Zn3AsCl2I [Pm, #6] by HSE -> theoretical Eg^dir 2.262 eV
YCsS2 [R-3m, #166] by HSE -> theoretical Eg^dir 3.721 eV
lithium bromide [P4_2/mnm, #136] by optB88-vdW -> theoretical Eg^dir 4.833 eV; vs expt.: LiBr (NaCl structure, Fm-3m): band gap 7.6 eV
CdZn4Se2Te3 [R3m], -2% uniaxial strain along [1-100] by HISS+SOC -> theoretical Eg^dir 1.106 eV, E_strain 2.274 meV per atom, uniaxial stress σ (positive in tension) -1.327 GPa
Zn2SSe [R3m, #160], ε_biax = +2% in the (0001) plane, all other strains zero by HSE -> theoretical Eg^dir 2.507 eV
ZnHg2SSe2 [Cmc21] by HSE -> theoretical Eg^dir 0.824 eV
Zn3MoO6 [R3], +2% biaxial strain in the (0001) plane by HSE -> theoretical Eg^dir 3.440 eV
Li3ReO4 [I-42m] by evGW0@r²SCAN -> theoretical Eg^dir 3.061 eV
Sr5BaSi2O10 [Fmm2, #42], -1.2% isotropic strain within the (001) plane by HISS+SOC -> theoretical Eg^dir 6.103 eV
ScAs3S6 [R3m, #160] by DD-r²SCANH -> theoretical Eg^dir 1.484 eV
HfBa2S4 [I4/mmm, #139], -2.25% isotropic strain within the (001) plane by HISS+SOC -> theoretical Eg^dir 2.056 eV
TlAl2Ir3Mn3Ta3 [Imm2, #44], ε_biax = -2.25% in the (001) plane, all other strains zero by HSE -> theoretical Eg^dir 1.451 eV, E_strain 27.54 meV per atom, mean in-plane stress σ∥ (positive = tensile) -14.14 GPa